Relaxed structures from a DFT study of a Si vacancy near the interface of Si4O5N2 on Si(001)

They can include metastable forms and reference structures, such as a clean host or a free molecule. Learned potentials proposed many of the starting structures, and made any amorphous part.

A periodic cell (H6N22O54Si153, charge +1, net moment 1 μB), relaxed in HSE06:
235
Lattice="11.5491 0 0 0 11.5491 0 -0.5436 -0.5228 28.8671" pbc="T T T"
O 10.928 7.283 0.157
O 3.294 11.329 0.339
O 0.389 11.365 0.332
Si 10.298 11.421 0.53
Si 9.313 3.832 0.561
O 5.142 6.042 0.614
Si 4.935 11.254 0.628
Si 2.205 3.573 0.67
Si 4.567 7.551 0.679
Si 5.188 3.297 0.835
Si 9.486 7.448 0.996
Si 2.266 7.606 1.04
Si 1.841 11.366 1.139
Si 9.558 1.796 1.831
O 5.533 8.085 1.876
Si 1.793 5.541 2.039
Si 9.549 9.581 1.974
Si 5.469 1.467 2.143
Si 5.46 5.251 2.05
Si 1.835 1.844 2.249
Si 9.383 5.518 2.219
Si 5.517 9.679 2.305
Si 1.803 9.442 2.402
Si 7.568 1.738 3.269
Si 11.344 1.879 3.427
Si 7.388 5.62 3.411
Si 11.395 5.577 3.435
Si 7.605 9.669 3.398
Si 3.639 5.582 3.52
Si 11.321 9.478 3.54
Si 3.688 1.743 3.647
Si 3.672 9.592 3.759
Si 7.472 3.671 4.734
Si 7.478 7.626 4.704
Si 11.331 -0.072 4.809
Si 7.559 -0.044 4.827
Si 11.331 7.515 4.824
Si 3.676 3.709 4.925
Si 11.356 3.727 4.869
Si 3.674 7.535 4.885
Si 3.613 -0.076 5.072
Si 9.376 7.557 6.143
Si 5.632 -0.094 6.231
Si 9.437 -0.066 6.22
Si 1.72 3.714 6.244
Si 5.619 3.703 6.22
Si 9.382 3.735 6.161
Si 1.708 7.56 6.195
Si 5.617 7.579 6.187
Si 1.636 -0.079 6.274
Si 9.376 5.656 7.547
Si 1.668 9.503 7.542
Si 9.399 9.503 7.517
Si 1.685 1.824 7.629
Si 5.586 1.803 7.598
Si 9.399 1.851 7.59
Si 1.709 5.657 7.586
Si 5.61 5.655 7.558
Si 5.58 9.507 7.551
Si 3.645 1.805 8.934
Si 3.659 5.669 8.923
Si 11.31 5.664 8.925
Si 3.609 9.528 8.869
Si 7.489 9.518 8.917
Si 11.31 9.518 8.905
Si 7.474 1.834 8.97
Si 11.315 1.837 8.964
Si 7.487 5.666 8.958
Si 3.619 -0.128 10.271
Si 7.49 -0.111 10.296
Si 11.32 -0.113 10.291
Si 3.635 3.729 10.288
Si 11.319 3.747 10.315
Si 7.418 3.759 10.333
Si 3.606 7.632 10.256
Si 7.464 7.609 10.294
Si 11.319 7.616 10.268
Si 1.708 -0.118 11.65
Si 5.539 -0.083 11.624
Si 9.363 3.685 11.619
Si 1.686 7.584 11.647
Si 9.402 7.641 11.622
Si 5.512 7.701 11.633
Si 9.409 -0.113 11.67
Si 1.722 3.705 11.658
Si 5.485 3.82 11.738
Si 9.364 5.655 12.837
Si 5.519 1.813 13.005
Si 1.665 5.632 12.995
Si 5.301 5.854 13.041
Si 1.742 9.509 13.024
Si 1.698 1.782 13.052
Si 9.39 1.797 13.05
Si 9.416 9.531 13.056
Si 5.587 9.601 13.06
Si 7.394 5.832 14.048
Si 11.217 5.445 14.229
Si -0.236 1.71 14.423
Si 3.639 1.82 14.409
Si 7.428 1.752 14.379
Si -0.184 9.447 14.377
Si 3.669 9.587 14.383
Si 7.516 9.728 14.478
Si 3.381 5.908 14.611
Si 7.282 3.898 15.288
Si -0.137 7.374 15.482
Si 7.607 7.649 15.534
Si 3.515 3.816 15.697
Si -0.207 -0.227 15.798
Si 3.723 -0.089 15.801
Si 11.216 3.608 15.808
Si 7.608 0.023 16.068
Si 9.021 3.866 16.748
Si 1.735 6.682 16.705
Si 5.515 4.343 16.802
Si 9.524 7.085 16.793
Si 1.736 0.193 16.987
H 1.701 1.691 16.991
Si 6.196 6.581 16.996
Si 1.654 4.247 17.056
Si 5.568 -0.062 17.308
N 9.243 5.439 17.415
Si 9.68 -0.057 17.483
O 8.255 2.768 17.769
O 1.79 7.727 17.982
O 5.379 10.082 18.188
O 5.957 3.893 18.34
N 5.641 1.308 18.432
N 9.826 7.603 18.427
O 9.493 10.189 18.434
O 10.22 1.091 18.547
O 1.95 3.651 18.549
O 6.518 6.825 18.529
Si 6.871 2.568 18.614
Si 9.716 5.973 18.956
Si 1.865 -0.107 19.305
O 11.125 5.35 19.437
Si 9.44 8.915 19.43
Si 1.913 8.282 19.522
N 3.572 -0.151 19.598
O 3.509 8.611 19.588
Si 4.471 9.913 19.552
Si 4.539 1.276 19.802
N 1.06 1.422 19.928
N 1.218 9.884 19.907
Si 10.886 1.251 20.042
Si 1.923 2.976 20.03
Si 7.244 7.045 19.986
N 7.856 8.657 20.038
O 7.388 2.312 20.11
N 8.546 5.9 20.167
O 1.371 7.029 20.478
N 3.486 2.478 20.568
O 10.44 8.958 20.748
O 7.596 -0.3 20.823
Si 0.466 5.649 20.771
O 5.468 9.707 20.799
O 10.678 -0.109 20.869
O 10.162 2.403 20.925
H 6.152 6.853 20.939
O 1.332 4.243 20.958
Si 7.062 9.746 21.087
Si -0.001 10.105 21.126
Si 7.052 1.177 21.245
N 5.373 1.123 21.342
Si 9.077 5.63 21.774
N 10.811 5.873 22.02
H 2.917 0.483 22.088
Si 3.889 1.578 22.082
O 8.69 4.134 22.224
Si 9.274 2.635 22.285
O 7.985 1.659 22.467
O 8.117 6.693 22.54
O 7.346 9.258 22.612
O 0.681 10.315 22.594
Si 7.25 7.806 23.33
O 5.663 7.426 23.369
O 3.968 2.027 23.642
O 10.18 2.42 23.586
H 1.272 4.718 23.744
Si 10.998 6.166 23.719
O 10.818 7.745 24.068
Si 1.055 10.854 24.117
N 0.882 5.454 24.314
O 3.253 8.066 24.339
O 2.54 -0.072 24.366
H 7.106 4.347 24.357
O 9.656 5.545 24.418
O 0.057 0.497 24.538
Si 4.734 7.499 24.696
Si 3.606 1.03 24.922
Si 10.528 1.622 24.944
N 7.848 7.739 24.925
N 0.906 9.463 25.098
N 7.137 4.941 25.172
Si 8.406 6.079 25.314
O 4.936 0.26 25.426
O 4.638 6.014 25.371
Si 10.933 8.744 25.35
Si 2.22 8.478 25.54
O 9.807 9.888 25.474
O 9.257 0.89 25.623
N 5.393 8.608 25.834
O -0.475 2.725 25.98
Si 1.365 5.533 25.971
Si 7.072 8.825 26.044
N 7.287 10.546 26.041
O 3.061 1.947 26.135
Si 5.762 5.133 26.174
O 1.832 7.057 26.218
Si 8.918 10.997 26.273
O 2.493 4.456 26.388
Si 5.941 -0.089 26.668
O 10.928 7.887 26.713
O 2.972 9.359 26.652
N 5.115 3.669 26.804
N 8.897 6.153 26.933
Si 3.42 3.284 27.018
N 0.013 5.227 27.001
Si 4.463 9.094 27.184
O 6.485 1.291 27.32
Si -0.384 3.584 27.342
O 6.322 6.022 27.421
Si 10.484 6.495 27.424
O 7.476 8.37 27.553
Si 6.08 2.745 27.944
Si 7.654 6.787 27.94
N 5.096 10.536 27.891
O 9.222 11.004 27.866
O 0.716 2.832 28.237
O 4.384 7.898 28.248
O 9.872 3.555 28.276
O 7.425 3.433 28.509
H 1.209 7.32 28.549
N 3.191 3 28.733

A periodic cell (H6N22O54Si153, charge +1, net moment 1 μB), relaxed in HSE06:
235
Lattice="11.5491 0 0 0 11.5491 0 -0.5436 -0.5228 28.8671" pbc="T T T"
O 10.935 7.282 0.141
O 3.299 11.326 0.341
O 0.395 11.361 0.332
Si 10.304 11.415 0.527
Si 9.317 3.826 0.554
O 5.149 6.043 0.612
Si 4.939 11.255 0.63
Si 2.208 3.574 0.671
Si 4.571 7.551 0.681
Si 5.188 3.298 0.832
Si 9.498 7.442 0.989
Si 2.271 7.603 1.041
Si 1.846 11.364 1.141
Si 9.563 1.792 1.827
O 5.541 8.085 1.874
Si 5.468 5.25 2.048
Si 1.8 5.539 2.041
Si 9.557 9.574 1.971
Si 5.473 1.468 2.141
Si 1.841 1.842 2.249
Si 9.394 5.512 2.214
Si 5.526 9.678 2.304
Si 1.81 9.439 2.403
Si 7.573 1.736 3.267
Si 11.35 1.875 3.425
Si 7.398 5.618 3.408
Si 11.402 5.572 3.435
Si 7.614 9.665 3.397
Si 3.648 5.58 3.519
Si 11.328 9.474 3.539
Si 3.694 1.741 3.647
Si 3.68 9.588 3.758
Si 7.479 3.669 4.733
Si 7.486 7.623 4.705
Si 11.34 -0.075 4.807
Si 7.567 -0.047 4.824
Si 11.339 7.51 4.822
Si 3.685 3.707 4.924
Si 11.363 3.723 4.868
Si 3.684 7.532 4.883
Si 3.622 -0.079 5.069
Si 9.386 7.554 6.143
Si 5.639 -0.097 6.231
Si 9.446 -0.069 6.217
Si 1.728 3.71 6.242
Si 5.627 3.7 6.22
Si 9.39 3.732 6.16
Si 1.718 7.553 6.192
Si 5.624 7.577 6.19
Si 1.647 -0.085 6.273
Si 9.385 5.652 7.547
Si 1.68 9.493 7.537
Si 9.411 9.502 7.515
Si 1.698 1.819 7.625
Si 5.595 1.799 7.6
Si 9.409 1.848 7.588
Si 1.718 5.653 7.587
Si 5.617 5.652 7.56
Si 5.586 9.507 7.555
Si 3.653 1.805 8.937
Si 3.667 5.665 8.928
Si 11.32 5.659 8.926
Si 3.613 9.524 8.875
Si 7.501 9.517 8.914
Si 11.326 9.511 8.9
Si 7.484 1.829 8.969
Si 11.328 1.829 8.957
Si 7.497 5.663 8.958
Si 3.613 -0.128 10.275
Si 7.503 -0.116 10.296
Si 11.34 -0.121 10.284
Si 3.65 3.728 10.297
Si 11.339 3.736 10.308
Si 7.431 3.753 10.331
Si 3.616 7.628 10.264
Si 7.475 7.609 10.29
Si 11.327 7.612 10.268
Si 5.54 -0.091 11.608
Si 9.384 3.664 11.605
Si 1.69 7.588 11.649
Si 9.408 7.632 11.622
Si 5.528 7.698 11.634
Si 1.707 -0.1 11.674
Si 9.434 -0.135 11.659
Si 1.734 3.706 11.665
Si 5.508 3.821 11.746
Si 9.376 5.632 12.816
Si 5.526 1.797 12.989
Si 9.418 1.772 13.029
Si 1.683 5.636 12.996
Si 1.734 9.514 13.03
Si 1.702 1.807 13.093
Si 5.341 5.86 13.057
Si 9.409 9.519 13.063
Si 5.578 9.601 13.053
Si 7.443 5.791 14.066
Si 11.223 5.459 14.216
Si 7.456 1.67 14.328
Si 3.672 1.841 14.425
Si -0.192 9.447 14.391
Si 3.662 9.593 14.38
Si -0.253 1.748 14.467
Si 7.496 9.719 14.475
Si 3.41 5.929 14.592
Si 7.293 3.783 15.22
Si -0.048 7.358 15.489
Si 7.672 7.65 15.506
Si 3.604 3.86 15.695
Si -0.211 -0.218 15.806
Si 3.731 -0.084 15.798
Si 11.225 3.687 15.85
Si 7.601 -0.003 16.07
Si 8.967 3.867 16.736
Si 1.853 6.703 16.66
Si 9.58 7.205 16.736
Si 5.645 4.351 16.791
Si 1.742 0.205 16.975
H 1.702 1.703 16.972
Si 1.725 4.277 17.037
Si 6.9 6.28 17.157
Si 5.561 -0.081 17.321
N 8.825 5.548 17.396
Si 9.673 -0.061 17.486
O 8.266 2.768 17.79
O 1.862 7.779 17.919
O 5.361 10.072 18.208
N 5.644 1.283 18.449
O 5.968 3.856 18.358
N 9.773 7.616 18.418
O 9.481 10.189 18.442
O 1.981 3.642 18.519
O 10.201 1.088 18.553
Si 6.875 2.538 18.629
O 6.509 6.854 18.6
Si 9.565 6.006 18.946
Si 1.857 -0.103 19.288
O 10.979 5.328 19.353
Si 1.904 8.287 19.477
Si 9.419 8.929 19.451
N 3.558 -0.151 19.609
O 3.493 8.61 19.647
Si 4.458 9.909 19.573
Si 4.527 1.276 19.808
N 1.043 1.423 19.909
N 1.198 9.885 19.87
Si 10.871 1.25 20.045
Si 1.906 2.973 19.998
O 7.394 2.301 20.126
Si 7.185 7.091 20.057
N 7.849 8.683 20.088
N 8.473 5.922 20.203
O 1.292 7.009 20.361
N 3.463 2.484 20.566
Si 0.379 5.641 20.674
O 10.441 8.953 20.748
O 5.458 9.729 20.825
O 7.59 -0.282 20.865
O 10.676 -0.113 20.872
O 10.144 2.394 20.935
O 1.253 4.246 20.873
H 6.097 6.934 21.017
Si 7.049 9.77 21.127
Si 0.003 10.102 21.113
Si 7.035 1.191 21.273
N 5.354 1.141 21.352
Si 9.049 5.637 21.788
N 10.785 5.877 21.98
H 2.893 0.496 22.091
Si 3.864 1.59 22.084
O 8.674 4.138 22.23
Si 9.26 2.639 22.296
O 7.961 1.68 22.498
O 8.106 6.708 22.559
O 0.701 10.306 22.575
O 7.327 9.279 22.651
O 5.656 7.427 23.381
Si 7.238 7.819 23.351
O 3.949 2.034 23.646
O 10.173 2.427 23.592
H 1.32 4.779 23.695
Si 10.996 6.174 23.686
O 10.812 7.754 24.029
Si 1.059 10.847 24.103
N 0.875 5.46 24.292
O 3.249 8.067 24.342
O 2.541 -0.077 24.367
H 7.101 4.346 24.351
O 9.657 5.557 24.4
O 0.052 0.488 24.511
Si 4.728 7.5 24.706
Si 3.602 1.028 24.923
Si 10.531 1.614 24.937
N 7.844 7.74 24.94
N 0.902 9.458 25.086
N 7.135 4.942 25.164
Si 8.406 6.078 25.307
Si 10.926 8.739 25.325
O 4.937 0.262 25.42
O 4.634 6.013 25.376
Si 2.212 8.475 25.541
O 9.803 9.884 25.462
O 9.261 0.884 25.621
N 5.388 8.61 25.842
O -0.459 2.706 25.978
Si 1.36 5.527 25.953
N 7.286 10.544 26.047
O 3.06 1.939 26.142
Si 7.067 8.824 26.058
Si 5.762 5.131 26.171
O 1.831 7.049 26.214
Si 8.92 10.991 26.27
O 2.488 4.447 26.369
Si 5.94 -0.088 26.666
O 10.923 7.87 26.68
O 2.961 9.356 26.655
N 5.114 3.667 26.799
N 8.896 6.143 26.927
Si 3.418 3.284 27.014
N 0.01 5.217 26.982
Si 4.454 9.097 27.187
O 6.486 1.291 27.318
Si -0.381 3.575 27.335
O 6.323 6.018 27.42
Si 10.484 6.486 27.408
O 7.474 8.365 27.564
Si 6.079 2.745 27.942
Si 7.657 6.779 27.939
N 5.092 10.539 27.888
O 9.232 10.994 27.861
O 0.716 2.834 28.242
O 9.868 3.545 28.26
O 4.38 7.902 28.252
O 7.424 3.431 28.51
H 1.216 7.313 28.548
N 3.192 3.006 28.73

A periodic cell (H6N22O54Si153), relaxed in HSE06:
235
Lattice="11.5491 0 0 0 11.5491 0 -0.5436 -0.5228 28.8671" pbc="T T T"
O 10.931 7.28 0.154
O 3.295 11.325 0.338
O 0.39 11.361 0.332
Si 10.298 11.418 0.531
Si 9.317 3.828 0.558
O 5.14 6.04 0.613
Si 4.936 11.251 0.628
Si 2.207 3.57 0.667
Si 4.567 7.55 0.678
Si 5.188 3.294 0.834
Si 9.49 7.446 0.994
Si 2.267 7.602 1.042
Si 1.842 11.362 1.14
Si 9.56 1.793 1.832
O 5.537 8.084 1.871
Si 5.461 5.248 2.05
Si 1.795 5.536 2.039
Si 9.551 9.577 1.976
Si 5.47 1.463 2.142
Si 1.836 1.841 2.248
Si 9.386 5.514 2.217
Si 5.519 9.676 2.305
Si 1.804 9.438 2.404
Si 7.569 1.734 3.27
Si 11.346 1.875 3.429
Si 7.39 5.615 3.41
Si 11.397 5.571 3.437
Si 7.606 9.663 3.399
Si 3.64 5.577 3.522
Si 11.323 9.474 3.542
Si 3.689 1.738 3.647
Si 3.674 9.586 3.76
Si 7.472 3.667 4.737
Si 7.479 7.62 4.707
Si 11.332 -0.077 4.812
Si 7.559 -0.049 4.828
Si 11.332 7.51 4.827
Si 3.677 3.704 4.928
Si 11.357 3.722 4.873
Si 3.675 7.53 4.888
Si 3.614 -0.081 5.073
Si 9.377 7.551 6.147
Si 5.632 -0.099 6.234
Si 9.436 -0.073 6.222
Si 1.721 3.707 6.248
Si 5.62 3.697 6.224
Si 9.383 3.729 6.166
Si 1.709 7.554 6.199
Si 5.618 7.573 6.19
Si 1.638 -0.085 6.277
Si 1.669 9.497 7.545
Si 9.399 9.497 7.522
Si 1.685 1.816 7.635
Si 5.587 1.796 7.603
Si 9.397 1.843 7.593
Si 5.611 5.649 7.563
Si 1.709 5.651 7.591
Si 9.375 5.65 7.553
Si 5.581 9.501 7.555
Si 3.645 1.797 8.94
Si 3.659 5.662 8.929
Si 11.311 5.657 8.931
Si 3.61 9.521 8.874
Si 7.488 9.511 8.924
Si 11.312 9.511 8.909
Si 7.473 1.828 8.977
Si 11.312 1.826 8.966
Si 7.487 5.661 8.966
Si 3.623 -0.137 10.28
Si 7.49 -0.118 10.304
Si 11.319 -0.122 10.299
Si 3.635 3.721 10.293
Si 11.314 3.736 10.315
Si 7.415 3.751 10.341
Si 3.608 7.626 10.263
Si 7.463 7.603 10.303
Si 11.319 7.611 10.274
Si 5.541 -0.094 11.638
Si 9.362 3.682 11.626
Si 9.404 7.635 11.628
Si 5.51 7.694 11.644
Si 1.71 -0.129 11.657
Si 9.408 -0.125 11.68
Si 1.715 3.693 11.655
Si 5.483 3.817 11.748
Si 1.687 7.573 11.652
Si 9.345 5.652 12.845
Si 5.525 1.808 13.013
Si 1.657 5.615 12.993
Si 1.746 9.499 13.033
Si 1.704 1.775 13.055
Si 9.388 1.79 13.05
Si 5.297 5.847 13.054
Si 9.405 9.52 13.071
Si 5.605 9.59 13.077
Si 7.387 5.843 14.07
Si 11.208 5.447 14.225
Si -0.234 1.71 14.42
Si 3.644 1.83 14.418
Si 7.435 1.763 14.389
Si -0.185 9.432 14.378
Si 3.677 9.577 14.389
Si 7.522 9.657 14.518
Si 3.361 5.886 14.609
Si 7.261 3.907 15.29
Si -0.154 7.367 15.496
Si 7.504 7.594 15.625
Si 3.558 3.813 15.725
Si -0.209 -0.232 15.79
Si 3.729 -0.09 15.795
Si 11.214 3.609 15.803
Si 7.609 0.009 16.051
Si 9.013 3.874 16.735
Si 1.753 6.685 16.676
Si 5.548 4.466 16.81
Si 9.481 7.083 16.785
Si 1.739 0.193 16.974
H 1.702 1.691 16.982
Si 1.668 4.248 17.034
Si 5.809 6.82 17.059
Si 5.577 -0.049 17.302
N 9.273 5.43 17.41
Si 9.674 -0.058 17.474
O 8.259 2.767 17.759
O 1.807 7.726 17.967
O 5.394 10.107 18.201
O 5.973 3.928 18.335
N 5.637 1.329 18.421
N 9.831 7.606 18.419
O 9.499 10.195 18.436
O 10.222 1.089 18.541
O 1.936 3.66 18.543
O 6.485 6.847 18.545
Si 6.866 2.597 18.595
Si 9.72 5.978 18.944
Si 1.868 -0.102 19.291
O 11.127 5.352 19.441
Si 9.44 8.912 19.421
Si 1.92 8.284 19.502
N 3.573 -0.141 19.597
O 3.512 8.624 19.593
Si 4.476 9.924 19.552
Si 4.54 1.29 19.786
N 1.062 1.426 19.921
N 1.221 9.888 19.893
Si 10.889 1.252 20.03
Si 1.921 2.984 20.017
Si 7.228 7.049 19.955
N 7.861 8.663 20.037
O 7.385 2.32 20.094
N 8.551 5.914 20.161
O 1.378 7.036 20.469
N 3.483 2.487 20.561
O 10.444 8.96 20.743
O 7.598 -0.294 20.826
Si 0.472 5.656 20.762
O 5.469 9.716 20.806
O 10.686 -0.104 20.87
O 10.166 2.403 20.918
O 1.339 4.25 20.959
H 6.196 6.859 20.976
Si 7.067 9.747 21.079
Si 0.003 10.105 21.11
Si 7.051 1.187 21.226
N 5.372 1.134 21.331
Si 9.084 5.638 21.755
N 10.819 5.877 22.018
H 2.915 0.49 22.084
Si 3.888 1.584 22.066
O 8.705 4.143 22.222
Si 9.275 2.64 22.272
O 7.98 1.672 22.455
O 8.143 6.683 22.57
O 7.35 9.258 22.61
O 0.685 10.309 22.586
Si 7.26 7.805 23.321
O 5.673 7.421 23.372
O 3.97 2.026 23.634
O 10.175 2.414 23.58
H 1.325 4.772 23.716
Si 11.001 6.165 23.713
O 10.815 7.745 24.066
Si 1.057 10.85 24.103
H 7.108 4.36 24.348
N 0.888 5.459 24.314
O 3.258 8.062 24.34
O 2.541 -0.074 24.363
O 9.678 5.54 24.442
O 0.058 0.491 24.533
Si 4.741 7.498 24.694
Si 3.608 1.03 24.91
Si 10.529 1.619 24.933
N 7.851 7.741 24.926
N 0.91 9.46 25.093
N 7.144 4.941 25.172
Si 8.413 6.082 25.309
Si 10.936 8.741 25.346
O 4.936 0.26 25.423
O 4.644 6.013 25.373
Si 2.222 8.476 25.538
O 9.811 9.887 25.478
O 9.261 0.889 25.624
N 5.395 8.608 25.834
O -0.47 2.719 25.974
Si 1.368 5.533 25.968
Si 7.075 8.824 26.042
N 7.289 10.546 26.041
O 3.067 1.948 26.127
Si 5.769 5.133 26.172
O 1.839 7.057 26.224
Si 8.921 10.996 26.273
O 2.497 4.456 26.388
O 2.973 9.359 26.649
Si 5.941 -0.09 26.665
O 10.933 7.885 26.71
N 5.119 3.668 26.803
N 8.898 6.155 26.933
Si 3.424 3.282 27.014
N 0.015 5.225 26.997
Si 4.464 9.092 27.182
O 6.485 1.289 27.319
Si -0.382 3.581 27.334
O 6.325 6.019 27.424
Si 10.486 6.493 27.42
O 7.474 8.371 27.553
Si 6.081 2.743 27.944
Si 7.656 6.788 27.939
N 5.097 10.535 27.889
O 9.223 11.004 27.867
O 0.717 2.831 28.234
O 4.382 7.896 28.246
O 9.872 3.548 28.268
O 7.427 3.428 28.509
H 1.211 7.315 28.55
N 3.193 2.995 28.729

A periodic cell (H6N22O54Si153, charge -1, net moment 1 μB), relaxed in HSE06:
235
Lattice="11.5491 0 0 0 11.5491 0 -0.5436 -0.5228 28.8671" pbc="T T T"
O 10.932 7.283 0.148
O 3.295 11.328 0.337
O 0.391 11.365 0.331
Si 10.299 11.421 0.533
Si 9.319 3.83 0.558
O 5.138 6.045 0.612
Si 4.936 11.255 0.63
Si 2.207 3.574 0.664
Si 4.567 7.555 0.679
Si 5.189 3.298 0.835
Si 9.493 7.45 0.993
Si 2.267 7.609 1.046
Si 1.843 11.367 1.143
Si 9.56 1.797 1.835
O 5.544 8.092 1.864
Si 1.795 5.54 2.04
Si 9.552 9.58 1.979
Si 5.47 1.469 2.143
Si 5.46 5.253 2.051
Si 1.837 1.847 2.249
Si 9.387 5.518 2.216
Si 5.52 9.682 2.309
Si 1.805 9.445 2.409
Si 7.569 1.74 3.275
Si 11.347 1.881 3.433
Si 7.391 5.62 3.412
Si 11.397 5.577 3.439
Si 7.607 9.67 3.405
Si 3.641 5.582 3.525
Si 11.323 9.48 3.549
Si 3.689 1.744 3.651
Si 3.675 9.592 3.765
Si 7.473 3.674 4.743
Si 7.48 7.624 4.713
Si 11.332 -0.069 4.819
Si 7.56 -0.042 4.835
Si 11.332 7.516 4.832
Si 3.678 3.71 4.934
Si 11.357 3.729 4.877
Si 3.675 7.535 4.893
Si 3.615 -0.074 5.078
Si 5.632 -0.091 6.243
Si 9.437 -0.063 6.232
Si 5.621 3.706 6.231
Si 9.384 3.738 6.174
Si 1.709 7.561 6.206
Si 5.618 7.579 6.198
Si 9.378 7.558 6.155
Si 1.64 -0.077 6.285
Si 1.721 3.715 6.255
Si 9.398 9.506 7.531
Si 1.687 1.825 7.643
Si 5.588 1.806 7.613
Si 9.399 1.855 7.604
Si 1.71 5.659 7.599
Si 5.611 5.657 7.573
Si 9.376 5.659 7.565
Si 1.671 9.505 7.555
Si 5.579 9.508 7.565
Si 3.658 5.674 8.941
Si 11.314 5.668 8.944
Si 3.61 9.529 8.888
Si 7.487 9.518 8.934
Si 11.312 9.521 8.918
Si 3.646 1.807 8.951
Si 7.474 1.836 8.989
Si 11.315 1.834 8.98
Si 7.486 5.672 8.979
Si 3.624 -0.124 10.291
Si 7.483 -0.111 10.315
Si 11.329 -0.115 10.312
Si 3.636 3.733 10.305
Si 11.321 3.747 10.33
Si 3.608 7.634 10.28
Si 7.454 7.614 10.32
Si 11.328 7.623 10.289
Si 7.41 3.762 10.354
Si 9.363 3.688 11.633
Si 9.404 7.646 11.634
Si 1.715 -0.141 11.676
Si 5.54 -0.098 11.655
Si 9.409 -0.125 11.68
Si 1.722 3.709 11.678
Si 1.689 7.609 11.678
Si 5.505 7.729 11.669
Si 5.479 3.838 11.768
Si 9.343 5.66 12.851
Si 5.515 1.816 13.013
Si 1.665 5.641 13.009
Si 1.716 1.776 13.059
Si 9.388 1.789 13.052
Si 5.279 5.876 13.073
Si 1.838 9.518 13.084
Si 9.412 9.526 13.082
Si 5.517 9.619 13.124
Si 7.38 5.854 14.071
Si 11.209 5.45 14.227
Si -0.231 1.702 14.417
Si 3.648 1.803 14.438
Si 7.429 1.764 14.384
Si -0.152 9.432 14.358
Si 7.499 9.663 14.495
Si 3.694 9.277 14.574
Si 3.347 5.936 14.66
Si 7.25 3.91 15.282
Si -0.141 7.371 15.496
Si 7.5 7.608 15.624
Si 3.74 -0.18 15.723
Si 3.543 3.808 15.705
Si -0.196 -0.243 15.788
Si 11.209 3.601 15.796
Si 7.603 0.003 16.044
Si 9.006 3.873 16.721
Si 1.774 6.66 16.655
Si 5.527 4.461 16.797
Si 9.485 7.087 16.769
Si 1.777 0.175 16.941
H 1.742 1.673 16.97
Si 1.658 4.242 17.027
Si 5.799 6.819 17.045
Si 5.551 -0.057 17.273
N 9.269 5.43 17.399
Si 9.673 -0.063 17.457
O 8.252 2.769 17.752
O 1.824 7.703 17.957
O 5.395 10.106 18.203
O 5.963 3.926 18.326
N 5.627 1.322 18.409
N 9.834 7.602 18.414
O 9.501 10.194 18.433
O 10.212 1.084 18.536
O 1.929 3.65 18.54
O 6.474 6.839 18.539
Si 6.854 2.593 18.577
Si 9.717 5.974 18.929
Si 1.868 -0.112 19.26
O 11.115 5.339 19.44
Si 9.442 8.908 19.409
Si 1.923 8.271 19.482
Si 4.475 9.919 19.545
N 3.568 -0.149 19.602
O 3.512 8.618 19.601
Si 4.536 1.281 19.771
N 1.06 1.415 19.91
Si 7.224 7.046 19.938
N 1.218 9.876 19.876
Si 10.888 1.243 20.016
Si 1.915 2.973 20.006
N 7.861 8.658 20.028
O 7.377 2.317 20.081
N 8.549 5.913 20.153
O 1.374 7.028 20.462
N 3.478 2.479 20.556
Si 0.471 5.648 20.749
O 10.44 8.955 20.741
O 7.597 -0.298 20.822
O 5.468 9.711 20.805
O 10.688 -0.109 20.867
O 10.167 2.394 20.912
O 1.335 4.241 20.957
H 6.204 6.86 20.973
Si 7.066 9.742 21.066
Si 0.006 10.098 21.092
Si 7.047 1.185 21.21
N 5.369 1.128 21.322
Si 9.083 5.634 21.74
N 10.818 5.873 22.013
H 2.912 0.484 22.084
Si 3.885 1.577 22.052
O 8.708 4.139 22.217
Si 9.272 2.634 22.258
O 7.974 1.671 22.443
O 8.146 6.67 22.576
O 7.352 9.252 22.601
O 0.687 10.304 22.576
Si 7.262 7.801 23.31
O 5.674 7.418 23.371
O 3.968 2.021 23.625
O 10.167 2.408 23.575
H 1.351 4.804 23.698
Si 10.999 6.163 23.703
O 10.81 7.744 24.059
Si 1.056 10.846 24.09
H 7.106 4.365 24.342
N 0.887 5.46 24.309
O 3.259 8.06 24.337
O 2.538 -0.076 24.362
O 9.684 5.538 24.448
O 0.056 0.487 24.527
Si 4.743 7.498 24.691
Si 3.608 1.03 24.901
Si 10.527 1.616 24.925
N 7.85 7.742 24.92
N 0.909 9.458 25.085
N 7.146 4.941 25.17
Si 8.415 6.084 25.303
Si 10.935 8.739 25.337
O 4.934 0.258 25.42
O 4.645 6.014 25.372
Si 2.221 8.476 25.534
O 9.81 9.884 25.478
O 9.262 0.886 25.623
N 5.394 8.609 25.831
O -0.473 2.716 25.969
Si 1.368 5.533 25.962
Si 7.075 8.824 26.036
N 7.289 10.546 26.04
O 3.07 1.949 26.12
Si 5.771 5.133 26.171
O 1.842 7.056 26.222
Si 8.921 10.994 26.273
O 2.497 4.456 26.383
O 2.972 9.36 26.644
Si 5.939 -0.09 26.662
O 10.935 7.882 26.703
N 5.12 3.669 26.8
N 8.897 6.157 26.929
Si 3.425 3.282 27.01
N 0.015 5.224 26.99
Si 4.463 9.094 27.179
O 6.481 1.289 27.316
Si -0.381 3.579 27.329
O 6.327 6.019 27.423
Si 10.486 6.493 27.415
O 7.473 8.371 27.548
Si 6.081 2.745 27.944
Si 7.658 6.79 27.938
N 5.095 10.535 27.887
O 9.223 11.002 27.867
O 0.721 2.833 28.227
O 4.379 7.896 28.241
O 9.875 3.549 28.266
O 7.431 3.426 28.503
H 1.213 7.321 28.553
N 3.194 2.998 28.725
